First-principles data

RPBE//rev-vdW-DF2 gives adsorbed Co(CO)₂(NO) on the Si-terminated (111) surface of CoSi₂ at a preadsorbed Si coverage of 16.1 atoms nm⁻² (1.12 nm² cell) (remark: the same calculation in rev-vdW-DF2 missed its lab check on clean surfaces) a ΔE_f (vs. Co(s), CH₄(g), H₂O(g), NH₃(g), H₂(g)) of 6.83 eV.
optB88-vdW//rev-vdW-DF2 gives cyclo[CCHCHCHCH] adsorbed on the Ni-terminated (100) surface of δ-Ni₂Si (lattice axes b < a < c) (remark: the same calculation in rev-vdW-DF2 missed its lab check) an E_form using CH₄ gas and H₂ gas as references of 5.52 eV.
r2SCAN gives interstitial chlorine in amorphous InGaZnO₄ (at a site where it rests at charge -1 as a chloride ion, with Cl bonded to Ga at 2.35 Å, Zn at 2.54 Å, Fermi level at the conduction band minimum, against ½Cl2) (remark: a learned potential made the glass; not checked against measurements; one site in one model) a formation energy of the defect in the -1 charge state of -0.76 eV.
rev-vdW-DF2 gives SiI adsorbed on Si-terminated tetragonal WSi2(112) (remark: this method missed its lab check) a ΔE_f (vs. SiH₄(g), HI(g), H₂(g)) of -1.26 eV.
optB86b-vdW on r2SCAN geometries gives a neutral vacant tungsten site (Va_W) in tungsten carbide (P6̄m2) (remark: not checked against measurements) a formation energy with μ_W = E_bulk(W) of 6.54 eV.
HSE06 gives one added water molecule (whole or as two hydroxyls) in amorphous In-Ga oxide (In:Ga = 2:1) (at a site beside a void where it rests at charge 0 as two hydroxyls, with O bonded to Ga at 2.00 Å, In at 2.18 Å, In at 2.24 Å, and O bonded to In at 2.27 Å, In at 2.27 Å, In at 2.39 Å, Fermi level at the conduction band minimum, against water vapour) (remark: a learned potential made the glass; not checked against measurements, and a related check on crystals missed; without dispersion; one site in one model) a formation energy of the defect in the 0 charge state of -0.81 eV.
HSE06 (relaxed in HSE06) predicts that F on O's site in amorphous In-Ga oxide (In:Ga = 1:2) (at an O site originally bonded to Ga at 1.93 Å, Ga at 1.95 Å, Ga at 1.97 Å, In at 2.15 Å, Fermi level at the conduction band minimum, against ½F2 and ½O2) (remark: a learned potential made the glass; not checked against measurements; one site in one model; may include the glass's own relaxation) has a formation energy of the defect in the +1 charge state of -0.74 eV.
rev-vdW-DF2 gives Ru(CO)₂ adsorbed on O-precovered Ru(0001) with 11.8 O atoms per nm² (1.02 nm² cell) (remark: this method missed its lab check on clean surfaces) a formation energy relative to Ru(s), CH₄(g), H₂O(g) and H₂(g) of 4.17 eV and a ΔΔE_ads vs. clean surface (positive = weaker binding) of 1.37 eV.